First-principles data

| Formula | Space group | System | Theory | Remark | Result | expt. |
|---|---|---|---|---|---|---|
| MgHgZnTe3 | P3m1 | - | PET-OMat-S (machine-learned potential) | - | average volume per atom 33.6 Å3/atom | - |
| cubic perovskite strontium titanate | - | - | DFT (PBEsol) | - | bulk modulus B 186 GPa | bulk modulus 174 GPa (cubic perovskite, adiabatic) |
| Cd2STe | P3m1, no. 156 | manganese incorporated on the cadmium sublattice (next to 3 S and 1 Te), at a (0001) biaxial strain of +3% (ordered structure's axes), site fraction 1/18 | B3LYP | - | calculated largest Eg near the Fermi energy 1.472 eV; calculated E_LUMO − E_HOMO 1.472 eV; cell spin magnetic moment 5 μ_B; maximum spin magnetic moment on a single atom 4.434 μ_B | - |
| W2SeTe3 | P3m1, no. 156 | iodine incorporated on the tellurium sublattice (site 2 of 3), 1 in every 12 substituted | DFT-LDA | doubtful: it includes the strain energy of another functional's geometry | energy of substitution 0.75 eV | - |
| (0 1 0)-oriented monoclinic copper(II) fluoride surface | P21/c, no. 14 | 11.6 Å slab | DFT (PBE) | - | work function 7.17 eV | - |
| WMoTe4 | P-6m2, no. 187 | antimony incorporated on the tellurium sublattice (next to 3 Mo), 1 in every 16 substituted | rVV10 | - | lattice constant a 3.605 Å; c-axis lattice parameter 14.05 Å; avg. dopant–NN distance (3 neighbors) 2.795 Å; per-atom volume change ΔV/V0 -0.786 % | - |
| cobalt aluminide (CoAl) | P-6m2, no. 187 | (11-20)-oriented surface, 4.1 Å slab | DFT (PBEsol) | - | work function 4.21 eV | - |
| HfPb2Si3N8 | C2 | - | SCAN | doubtful: it includes the strain energy of another functional's geometry | E_form -0.49 eV/atom | - |
| Sb4Se3Te3 | C2/m, no. 12 | - | revPBE | doubtful: the gap is so narrow that the bands may be inverted | harmonic average of the effective mass of holes over crystal directions 0.238 mₑ | - |
| HgZnGa4S8 | P1 | neutral S vacancy (site 2 of 4), 28-atom cell, from the pure elements | MACE-MPA-0 (machine-learned potential) | - | formation energy 2.71 eV | - |
| In4AlAs4Sb | I-4, no. 82 | - | PET-OMAD-S (machine-learned potential) | - | bulk modulus B 53 GPa | - |
| (1 1 0)-oriented TiRuO4 surface | I41md, no. 109 | 4.6 Å slab | PW91 | doubtful: the gap is so narrow that the bands may be crossed or inverted | calculated Eg^dir 0.045 eV | - |